Computed values

1. aqueous-phase Si–C scission by HF2⁻ in the Si(OH)3-CH2Si(OH)3 cluster model of SiC or SiCO, 3 extra explicit H2O, [etchant] = 1 M, associative pathway: ωB97M-V/SMD//B3LYP-D4 (remark: this method missed its lab check) gas-phase electronic energy component of the Gibbs free energy of activation at 25 °C -38.1 kJ/mol, continuum solvation term of the activation Gibbs energy ΔG‡ at 25 °C 96.3 kJ/mol, zero-point correction to the Gibbs free energy barrier at 25 °C 14.4 kJ/mol, thermal correction to ΔH‡ at 25 °C (ZPE not included) -7.8 kJ/mol, entropy correction (-TΔS) to the Gibbs activation energy at 25 °C 73.0 kJ/mol
2. aqueous oxidation of the Si-Si bond of SiH(OSiH3)2-SiH3 (a cluster model of silicon's native oxide) by peracetic acid with HF, 3 extra waters included explicitly, relative to the preassociated etchant at 1 M, multistep oxidation path: ωB97M-V/SMD//B3LYP-D4 (remark: this method missed its lab check) gas-phase electronic energy component of the Gibbs free energy of activation at 25 °C 69.5 kJ/mol, continuum solvation term of the activation Gibbs energy ΔG‡ at 25 °C -39.6 kJ/mol, zero-point correction to the Gibbs free energy barrier at 25 °C 5.0 kJ/mol, thermal correction to ΔH‡ at 25 °C (ZPE not included) -0.8 kJ/mol, entropy correction (-TΔS) to the Gibbs activation energy at 25 °C 60.5 kJ/mol
3. splitting of the Ge-Ge bond by HF under aqueous conditions in the GeH2(GeH3)-GeH3 cluster representing germanium, no further explicit waters, etchant at 1 mol/L, direct path with no adduct: ωB97M-V/SMD//B3LYP-D4 (remark: this method missed its lab check; ωB97M-V's barriers for Ge and SiGe are far above those from measured etch rates) gas-phase electronic energy component of the Gibbs free energy of activation at 25 °C 234.0 kJ/mol, continuum solvation term of the activation Gibbs energy ΔG‡ at 25 °C -64.2 kJ/mol, zero-point correction to the Gibbs free energy barrier at 25 °C -3.9 kJ/mol, thermal correction to ΔH‡ at 25 °C (ZPE not included) -1.0 kJ/mol, entropy correction (-TΔS) to the Gibbs activation energy at 25 °C 28.8 kJ/mol
4. OH⁻-mediated Si–Ge bond scission in the SiGe model cluster SiH2(GeH3)-GeH3 in water, 2 extra explicit H2O, [etchant] = 1 M, associative pathway: ωB97M-V/SMD//B3LYP-D4 (remark: this method missed its lab check; ωB97M-V's barriers for Ge and SiGe are far above those from measured etch rates) gas-phase electronic energy component of the Gibbs free energy of activation at 25 °C -98.1 kJ/mol, continuum solvation term of the activation Gibbs energy ΔG‡ at 25 °C 83.8 kJ/mol, zero-point correction to the Gibbs free energy barrier at 25 °C 7.8 kJ/mol, thermal correction to ΔH‡ at 25 °C (ZPE not included) 0.3 kJ/mol, entropy correction (-TΔS) to the Gibbs activation energy at 25 °C 47.6 kJ/mol
5. aqueous SiF3-OSiH3 + H3PO4 reaction (Si–O cleavage, SiO2 cluster model), 4 extra explicit H2O, [etchant] = 1 M, associative pathway: ωB97M-V/SMD//B3LYP-D4 (remark: this method missed its lab check) gas-phase electronic energy component of the Gibbs free energy of activation at 25 °C 8.5 kJ/mol, continuum solvation term of the activation Gibbs energy ΔG‡ at 25 °C -44.1 kJ/mol, zero-point correction to the Gibbs free energy barrier at 25 °C 11.1 kJ/mol, thermal correction to ΔH‡ at 25 °C (ZPE not included) -5.0 kJ/mol, entropy correction (-TΔS) to the Gibbs activation energy at 25 °C 68.0 kJ/mol
6. aqueous Ge–O bond hydrolysis in the SiGe oxide cluster model Ge(OH)3-OSiH3, in water alone, 1 additional explicit solvent water, associative mechanism: ωB97M-V/SMD//B3LYP-D4 (remark: this method missed its lab check) gas-phase electronic energy component of the Gibbs free energy of activation at 25 °C 20.3 kJ/mol, continuum solvation term of the activation Gibbs energy ΔG‡ at 25 °C 3.1 kJ/mol, zero-point correction to the Gibbs free energy barrier at 25 °C 7.6 kJ/mol, thermal correction to ΔH‡ at 25 °C (ZPE not included) -8.0 kJ/mol, entropy correction (-TΔS) to the Gibbs activation energy at 25 °C 56.0 kJ/mol
7. OH⁻-mediated Sc–O bond scission in the Sc2O3 model cluster ScCl2(H2O)-OSc(OH)2(H2O) in water, explicit solvation by 3 extra waters, 1 molar etchant, hydrolytic mechanism: ωB97M-V/SMD//B3LYP-D4 (remark: this method missed its lab check; the metal has fewer neighbors than in many solids, so may react far more easily than its film; the metal may hold too few waters; ωB97M-V's barriers on metals are below measured ones; forms with a further bridge, which can be much lower, were left out) gas-phase electronic energy component of the Gibbs free energy of activation at 25 °C 17.7 kJ/mol, continuum solvation term of the activation Gibbs energy ΔG‡ at 25 °C 33.1 kJ/mol, zero-point correction to the Gibbs free energy barrier at 25 °C -0.6 kJ/mol, thermal correction to ΔH‡ at 25 °C (ZPE not included) -3.8 kJ/mol, entropy correction (-TΔS) to the Gibbs activation energy at 25 °C 7.8 kJ/mol
8. the aqueous cleavage of the Si-Si bond of SiH(OSiH3)(SiH3)-SiH3 (a cluster model of silicon's native oxide) by F⁻ with NH4⁺, 3 further explicit waters, etchant at 1 mol/L, its parts already together, associative path: ωB97M-V/SMD//B3LYP-D4 (remark: this method missed its lab check) gas-phase electronic energy component of the Gibbs free energy of activation at 25 °C -1.3 kJ/mol, continuum solvation term of the activation Gibbs energy ΔG‡ at 25 °C 30.9 kJ/mol, zero-point correction to the Gibbs free energy barrier at 25 °C -10.4 kJ/mol, thermal correction to ΔH‡ at 25 °C (ZPE not included) 0.4 kJ/mol, entropy correction (-TΔS) to the Gibbs activation energy at 25 °C 53.5 kJ/mol
9. aqueous hydrolysis of Si(OH)F2-OH at the Si–O linkage, extra explicit H2O: 3, medium: pure water, mechanism: associative: ωB97M-V/SMD//B3LYP-D4 (remark: this method missed its lab check) gas-phase electronic energy component of the Gibbs free energy of activation at 25 °C -27.5 kJ/mol, continuum solvation term of the activation Gibbs energy ΔG‡ at 25 °C 1.1 kJ/mol, zero-point correction to the Gibbs free energy barrier at 25 °C 7.2 kJ/mol, thermal correction to ΔH‡ at 25 °C (ZPE not included) -5.5 kJ/mol, entropy correction (-TΔS) to the Gibbs activation energy at 25 °C 53.9 kJ/mol
10. neutral aqueous hydrolysis of WO2(OH)–OWO2OH (a cluster mimicking WO3) at the W–O bond, 3 extra explicit H2O, pure water, hydrolysis reaction: ωB97M-V/SMD//B3LYP-D4 (remark: this method missed its lab check; the metal has fewer neighbors than in many solids, so may react far more easily than its film; the metal may hold too few waters; ωB97M-V's barriers on metals are below measured ones; forms with a further bridge, which can be much lower, were left out) gas-phase electronic energy component of the Gibbs free energy of activation at 25 °C -74.4 kJ/mol, continuum solvation term of the activation Gibbs energy ΔG‡ at 25 °C 109.7 kJ/mol, zero-point correction to the Gibbs free energy barrier at 25 °C -3.2 kJ/mol, entropy correction (-TΔS) to the Gibbs activation energy at 25 °C 7.2 kJ/mol
11. aqueous cleavage of the Si-H bond of SiH(CH3)2-H (a cluster model of hydrogen-rich SiC or SiCO) by water, direct reaction in pure water with 3 more waters included explicitly, no intermediate adduct: ωB97M-V/SMD//B3LYP-D4 (remark: this method missed its lab check) gas-phase electronic energy component of the Gibbs free energy of activation at 25 °C 144.5 kJ/mol, continuum solvation term of the activation Gibbs energy ΔG‡ at 25 °C -30.7 kJ/mol, zero-point correction to the Gibbs free energy barrier at 25 °C -7.4 kJ/mol, thermal correction to ΔH‡ at 25 °C (ZPE not included) -3.8 kJ/mol, entropy correction (-TΔS) to the Gibbs activation energy at 25 °C 46.9 kJ/mol
12. aq. HO2⁻ oxidation of SiH2(SiH3)-SiH3 (Si-Si bond, Si cluster model), with 2 extra water molecules treated explicitly, 1 mol L⁻¹ etchant, oxidation via a multistep mechanism: ωB97M-V/SMD//B3LYP-D4 (remark: this method missed its lab check) gas-phase electronic energy component of the Gibbs free energy of activation at 25 °C -84.9 kJ/mol, continuum solvation term of the activation Gibbs energy ΔG‡ at 25 °C 83.2 kJ/mol, zero-point correction to the Gibbs free energy barrier at 25 °C 7.6 kJ/mol, thermal correction to ΔH‡ at 25 °C (ZPE not included) -1.2 kJ/mol, entropy correction (-TΔS) to the Gibbs activation energy at 25 °C 53.0 kJ/mol
13. the aqueous cleavage of the Si-N bond of Si(OPO(OH)2)(OH)2-NHSiH3 (a cluster model of nitride in phosphoric acid) by H3PO4 with H3O⁺, 3 further explicit waters, etchant at 1 mol/L, its parts already together, associative path: ωB97M-V/SMD//B3LYP-D4 (remark: this method missed its lab check; ωB97M-V's Si-N barriers are far below those from measured etch rates) gas-phase electronic energy component of the Gibbs free energy of activation at 25 °C 136.0 kJ/mol, continuum solvation term of the activation Gibbs energy ΔG‡ at 25 °C -100.1 kJ/mol, zero-point correction to the Gibbs free energy barrier at 25 °C -6.9 kJ/mol, thermal correction to ΔH‡ at 25 °C (ZPE not included) 0.0 kJ/mol, entropy correction (-TΔS) to the Gibbs activation energy at 25 °C -0.3 kJ/mol
14. aqueous-phase Si–F scission of Si(OH)3-F by the OH⁻ ion, 6 extra explicit H2O, [etchant] = 1 M, associative pathway: ωB97M-V/SMD//B3LYP-D4 (remark: this method missed its lab check) gas-phase electronic energy component of the Gibbs free energy of activation at 25 °C 37.8 kJ/mol, continuum solvation term of the activation Gibbs energy ΔG‡ at 25 °C 17.8 kJ/mol, zero-point correction to the Gibbs free energy barrier at 25 °C -4.3 kJ/mol, thermal correction to ΔH‡ at 25 °C (ZPE not included) -4.9 kJ/mol, entropy correction (-TΔS) to the Gibbs activation energy at 25 °C 12.2 kJ/mol
15. the aqueous cleavage of the Hf-O bond of Hf(OH)3-OY(OH)2(H2O) (a cluster model of doped or mixed HfO2) by HF2⁻, 3 further explicit waters, etchant at 1 mol/L, a path on which the metal first binds the new group: ωB97M-V/SMD//B3LYP-D4 (remark: this method missed its lab check; the metal has fewer neighbors than in many solids, so may react far more easily than its film; the metal may hold too few waters; ωB97M-V's barriers on metals are below measured ones; forms with a further bridge, which can be much lower, were left out) gas-phase electronic energy component of the Gibbs free energy of activation at 25 °C 98.4 kJ/mol, continuum solvation term of the activation Gibbs energy ΔG‡ at 25 °C -32.1 kJ/mol, zero-point correction to the Gibbs free energy barrier at 25 °C 0.9 kJ/mol, thermal correction to ΔH‡ at 25 °C (ZPE not included) -2.4 kJ/mol, entropy correction (-TΔS) to the Gibbs activation energy at 25 °C 5.3 kJ/mol
16. HF-induced Si–N bond scission at the SiF2-NH unit of the silicon nitride model ring SiF2NH(SiH2NH)3 in water, 3 extra explicit H2O, [etchant] = 1 M, associative pathway: ωB97M-V/SMD//B3LYP-D4 (remark: this method missed its lab check; ωB97M-V's Si-N barriers are far below those from measured etch rates) gas-phase electronic energy component of the Gibbs free energy of activation at 25 °C 109.1 kJ/mol, continuum solvation term of the activation Gibbs energy ΔG‡ at 25 °C -72.6 kJ/mol, zero-point correction to the Gibbs free energy barrier at 25 °C -7.6 kJ/mol, thermal correction to ΔH‡ at 25 °C (ZPE not included) -8.8 kJ/mol, entropy correction (-TΔS) to the Gibbs activation energy at 25 °C 19.1 kJ/mol
17. the aqueous cleavage of the Si-Si bond of SiF3-SiH2BH3⁻ (a cluster model of boron-doped silicon) by OH⁻, 3 further explicit waters, etchant at 1 mol/L, associative path: ωB97M-V/SMD//B3LYP-D4 (remark: this method missed its lab check; continuum solvation is poor at so high a charge) gas-phase electronic energy component of the Gibbs free energy of activation at 25 °C 166.9 kJ/mol, continuum solvation term of the activation Gibbs energy ΔG‡ at 25 °C -25.2 kJ/mol, zero-point correction to the Gibbs free energy barrier at 25 °C -15.0 kJ/mol, thermal correction to ΔH‡ at 25 °C (ZPE not included) 0.6 kJ/mol, entropy correction (-TΔS) to the Gibbs activation energy at 25 °C -2.5 kJ/mol
18. Si-Si bond-breaking attack of OH⁻(aq) on the Si(OH)3-Si(SiH3)3 cluster model of silicon, 3 extra explicit H2O, [etchant] = 1 M, associative pathway: ωB97M-V/SMD//B3LYP-D4 (remark: this method missed its lab check) gas-phase electronic energy component of the Gibbs free energy of activation at 25 °C 45.3 kJ/mol, continuum solvation term of the activation Gibbs energy ΔG‡ at 25 °C 12.1 kJ/mol, zero-point correction to the Gibbs free energy barrier at 25 °C -3.9 kJ/mol, thermal correction to ΔH‡ at 25 °C (ZPE not included) -1.0 kJ/mol, entropy correction (-TΔS) to the Gibbs activation energy at 25 °C 1.6 kJ/mol
19. the aqueous cleavage of the Si-N bond of Si(SiH3)2(NH2)-NHSiH3 (a cluster model of silicon-rich nitride) by OH⁻, 3 further explicit waters, etchant at 1 mol/L, associative path: ωB97M-V/SMD//B3LYP-D4 (remark: this method missed its lab check; ωB97M-V's Si-N barriers are far below those from measured etch rates) gas-phase electronic energy component of the Gibbs free energy of activation at 25 °C -94.5 kJ/mol, continuum solvation term of the activation Gibbs energy ΔG‡ at 25 °C 72.7 kJ/mol, zero-point correction to the Gibbs free energy barrier at 25 °C 14.9 kJ/mol, thermal correction to ΔH‡ at 25 °C (ZPE not included) -4.7 kJ/mol, entropy correction (-TΔS) to the Gibbs activation energy at 25 °C 65.7 kJ/mol
20. the aqueous cleavage of the Si-H bond of SiH-H on an edge of a ten-atom cage cut from silicon and capped with H, as on a (100) face (a cluster model of silicon) by NH2O⁻, 3 further explicit waters, etchant at 1 mol/L, associative path: ωB97M-V/SMD//B3LYP-D4 (remark: this method missed its lab check) gas-phase electronic energy component of the Gibbs free energy of activation at 25 °C -41.1 kJ/mol, continuum solvation term of the activation Gibbs energy ΔG‡ at 25 °C 49.9 kJ/mol, zero-point correction to the Gibbs free energy barrier at 25 °C -0.3 kJ/mol, thermal correction to ΔH‡ at 25 °C (ZPE not included) 0.0 kJ/mol, entropy correction (-TΔS) to the Gibbs activation energy at 25 °C 56.9 kJ/mol
21. the aqueous cleavage of the Si-C bond of Si(OH)3-C6H5 (a cluster model of a low-k film, as made or after a plasma) by HF2⁻, 3 further explicit waters, etchant at 1 mol/L, associative path: ωB97M-V/SMD//B3LYP-D4 (remark: this method missed its lab check) gas-phase electronic energy component of the Gibbs free energy of activation at 25 °C 20.1 kJ/mol, continuum solvation term of the activation Gibbs energy ΔG‡ at 25 °C 39.8 kJ/mol, zero-point correction to the Gibbs free energy barrier at 25 °C 1.7 kJ/mol, thermal correction to ΔH‡ at 25 °C (ZPE not included) 1.5 kJ/mol, entropy correction (-TΔS) to the Gibbs activation energy at 25 °C 53.0 kJ/mol
22. the aqueous cleavage of the Ge-Si bond of GeH(SiH3)2-SiH3 (a cluster model of SiGe) by HF with H3O⁺, 3 further explicit waters, etchant at 1 mol/L, its parts already together, dissociative path: ωB97M-V/SMD//B3LYP-D4 (remark: this method missed its lab check; ωB97M-V's barriers for Ge and SiGe are far above those from measured etch rates) gas-phase electronic energy component of the Gibbs free energy of activation at 25 °C 86.0 kJ/mol, continuum solvation term of the activation Gibbs energy ΔG‡ at 25 °C 49.5 kJ/mol, zero-point correction to the Gibbs free energy barrier at 25 °C 0.1 kJ/mol, thermal correction to ΔH‡ at 25 °C (ZPE not included) 2.5 kJ/mol, entropy correction (-TΔS) to the Gibbs activation energy at 25 °C 49.9 kJ/mol
23. aqueous Ti(OH)3-OTi(OH)3 + HF + H3O⁺ reaction (Ti–O cleavage, TiO2 cluster model), 1 M pre-complexed etchant, +3 explicit H2O, new metal-ligand bond forms first: ωB97M-V/SMD//B3LYP-D4 (remark: this method missed its lab check; rough, as its top isn't a saddle; the metal has fewer neighbors than in many solids, so may react far more easily than its film; the metal may hold too few waters; ωB97M-V's barriers on metals are below measured ones; forms with a further bridge, which can be much lower, were left out) gas-phase electronic energy component of the Gibbs free energy of activation at 25 °C 219.9 kJ/mol, continuum solvation term of the activation Gibbs energy ΔG‡ at 25 °C -168.4 kJ/mol, zero-point correction to the Gibbs free energy barrier at 25 °C 3.6 kJ/mol, thermal correction to ΔH‡ at 25 °C (ZPE not included) -1.6 kJ/mol, entropy correction (-TΔS) to the Gibbs activation energy at 25 °C 1.7 kJ/mol
24. HF2⁻-mediated Sc–O bond scission in the Sc2O3 model cluster Sc(OH)F(H2O)-OSc(OH)2(H2O) in water, extra explicit waters: 3, etchant: 1 M, path: new group binds to the metal first: ωB97M-V/SMD//B3LYP-D4 (remark: this method missed its lab check; the metal has fewer neighbors than in many solids, so may react far more easily than its film; the metal may hold too few waters; ωB97M-V's barriers on metals are below measured ones; forms with a further bridge, which can be much lower, were left out) gas-phase electronic energy component of the Gibbs free energy of activation at 25 °C 46.5 kJ/mol, continuum solvation term of the activation Gibbs energy ΔG‡ at 25 °C 11.3 kJ/mol, zero-point correction to the Gibbs free energy barrier at 25 °C -3.9 kJ/mol, thermal correction to ΔH‡ at 25 °C (ZPE not included) -0.8 kJ/mol, entropy correction (-TΔS) to the Gibbs activation energy at 25 °C -0.3 kJ/mol
25. aqueous ScCl2(H2O)-NHSc(OH)2(H2O) + HF reaction (Sc–N cleavage, ScN cluster model), extra explicit waters: 3, etchant: 1 M, path: new group binds to the metal first: ωB97M-V/SMD//B3LYP-D4 (remark: this method missed its lab check; the metal has fewer neighbors than in many solids, so may react far more easily than its film; the metal may hold too few waters; ωB97M-V's barriers on metals are below measured ones; forms with a further bridge, which can be much lower, were left out) gas-phase electronic energy component of the Gibbs free energy of activation at 25 °C 120.4 kJ/mol, continuum solvation term of the activation Gibbs energy ΔG‡ at 25 °C -51.5 kJ/mol, zero-point correction to the Gibbs free energy barrier at 25 °C -4.9 kJ/mol, thermal correction to ΔH‡ at 25 °C (ZPE not included) -6.3 kJ/mol, entropy correction (-TΔS) to the Gibbs activation energy at 25 °C 14.2 kJ/mol
26. aqueous cleavage of the Si-Ge bond of SiH2-Ge on an edge of a ten-atom cage cut from silicon and capped with H, as on a (100) face, with Si elsewhere (a cluster model of SiGe) by F⁻, 3 extra explicit H2O, [etchant] = 1 M, associative pathway: ωB97M-V/SMD//B3LYP-D4 (remark: this method missed its lab check; ωB97M-V's barriers for Ge and SiGe are far above those from measured etch rates) gas-phase electronic energy component of the Gibbs free energy of activation at 25 °C -71.3 kJ/mol, continuum solvation term of the activation Gibbs energy ΔG‡ at 25 °C 100.1 kJ/mol, zero-point correction to the Gibbs free energy barrier at 25 °C -3.0 kJ/mol, thermal correction to ΔH‡ at 25 °C (ZPE not included) -2.1 kJ/mol, entropy correction (-TΔS) to the Gibbs activation energy at 25 °C 61.6 kJ/mol
27. the aqueous cleavage of the Si-O bond of Si(OH)F2-OSi(OH)3 (a cluster model of SiO2) by water (helped by NH3), 3 further explicit waters, etchant at 1 mol/L, associative path: ωB97M-V/SMD//B3LYP-D4 (remark: this method missed its lab check) gas-phase electronic energy component of the Gibbs free energy of activation at 25 °C 58.9 kJ/mol, continuum solvation term of the activation Gibbs energy ΔG‡ at 25 °C 7.0 kJ/mol, zero-point correction to the Gibbs free energy barrier at 25 °C -7.3 kJ/mol, thermal correction to ΔH‡ at 25 °C (ZPE not included) -0.2 kJ/mol, entropy correction (-TΔS) to the Gibbs activation energy at 25 °C -1.7 kJ/mol
28. aqueous WO2(OH)-OWO2OH + HBr reaction (W–O cleavage, WO3 cluster model), 1 M pre-complexed etchant, +3 explicit H2O, new metal-ligand bond forms first: ωB97M-V/SMD//B3LYP-D4 (remark: this method missed its lab check; the metal has fewer neighbors than in many solids, so may react far more easily than its film; the metal may hold too few waters; ωB97M-V's barriers on metals are below measured ones; forms with a further bridge, which can be much lower, were left out) gas-phase electronic energy component of the Gibbs free energy of activation at 25 °C -18.3 kJ/mol, continuum solvation term of the activation Gibbs energy ΔG‡ at 25 °C 82.5 kJ/mol, zero-point correction to the Gibbs free energy barrier at 25 °C -7.5 kJ/mol, thermal correction to ΔH‡ at 25 °C (ZPE not included) -3.3 kJ/mol, entropy correction (-TΔS) to the Gibbs activation energy at 25 °C 5.3 kJ/mol
29. the aqueous oxidation of the Si-H bond of SiH2(GeH3)-H (a cluster model of SiGe) by H2O2 with F⁻, 3 further explicit waters, etchant at 1 mol/L, its parts already together, multistep oxidation: ωB97M-V/SMD//B3LYP-D4 (remark: this method missed its lab check) gas-phase electronic energy component of the Gibbs free energy of activation at 25 °C 27.0 kJ/mol, continuum solvation term of the activation Gibbs energy ΔG‡ at 25 °C 66.3 kJ/mol, zero-point correction to the Gibbs free energy barrier at 25 °C -8.0 kJ/mol, thermal correction to ΔH‡ at 25 °C (ZPE not included) 1.1 kJ/mol, entropy correction (-TΔS) to the Gibbs activation energy at 25 °C 44.1 kJ/mol
30. the aqueous cleavage of the Si-N bond of Si(NH2)2(OH)-N(SiH3)2 (a cluster model of silicon nitride) by H2PO4⁻, 3 further explicit waters, etchant at 1 mol/L, associative path: ωB97M-V/SMD//B3LYP-D4 (remark: this method missed its lab check; ωB97M-V's Si-N barriers are far below those from measured etch rates) gas-phase electronic energy component of the Gibbs free energy of activation at 25 °C 46.6 kJ/mol, continuum solvation term of the activation Gibbs energy ΔG‡ at 25 °C -82.6 kJ/mol, zero-point correction to the Gibbs free energy barrier at 25 °C 14.9 kJ/mol, thermal correction to ΔH‡ at 25 °C (ZPE not included) -1.8 kJ/mol, entropy correction (-TΔS) to the Gibbs activation energy at 25 °C 57.4 kJ/mol
31. Si-Si bond-breaking attack of HF2⁻(aq) on the Si(OH)3-SiH2F cluster model of silicon, 3 extra explicit H2O, [etchant] = 1 M, associative pathway: ωB97M-V/SMD//B3LYP-D4 (remark: this method missed its lab check) gas-phase electronic energy component of the Gibbs free energy of activation at 25 °C -126.1 kJ/mol, continuum solvation term of the activation Gibbs energy ΔG‡ at 25 °C 108.9 kJ/mol, zero-point correction to the Gibbs free energy barrier at 25 °C 14.2 kJ/mol, thermal correction to ΔH‡ at 25 °C (ZPE not included) -3.4 kJ/mol, entropy correction (-TΔS) to the Gibbs activation energy at 25 °C 61.2 kJ/mol
32. the aqueous oxidation of the Si-H bond of Si(SiH3)(OH)2-H (a cluster model of silicon) by H2O2 with F⁻, 3 further explicit waters, etchant at 1 mol/L, its parts already together, multistep oxidation: ωB97M-V/SMD//B3LYP-D4 (remark: this method missed its lab check; probably too high, as this functional overestimates saddles with a long O-O bond) gas-phase electronic energy component of the Gibbs free energy of activation at 25 °C -5.0 kJ/mol, continuum solvation term of the activation Gibbs energy ΔG‡ at 25 °C 62.7 kJ/mol, zero-point correction to the Gibbs free energy barrier at 25 °C -5.9 kJ/mol, thermal correction to ΔH‡ at 25 °C (ZPE not included) 0.1 kJ/mol, entropy correction (-TΔS) to the Gibbs activation energy at 25 °C 50.6 kJ/mol